First-principles data

At the ωB97M-V//ωB97X-D3(BJ) level, gaseous AsF5 (name: arsenic pentafluoride) shows a F 2p character of the added electron's orbital in the geometry-optimised anion of 46 %, an As 4s character of the added electron's orbital in the geometry-optimised anion of 30 %, an As 4p character of the added electron's orbital in the geometry-optimised anion of 18 %, a residual weight of the relaxed anion's extra-electron orbital after projecting out the occupied free-atom shells of 4 % and an excess-electron orbital RMS radius (optimised anion) of 1.7 Å.